{"formula": "vacancy on the Si site near the interface of SiO2 on the polar faces of 4H-polytype SiC, model 4", "case": "6.4 Å from the SiO2/4H-SiC(000-1) interface (C face, interface 2), on the SiC side, site bonded to 4 C", "xc": "TASK", "remark": "one site in one model; the same calculation in HSE06 missed its lab check", "ε(-1/-2) − E_VBM, 4H-SiC [eV]": 2.03, "ε(-2/-3) − E_VBM, 4H-SiC [eV]": 2.43, "ε(-3/-4) − E_VBM, 4H-SiC [eV]": 2.94}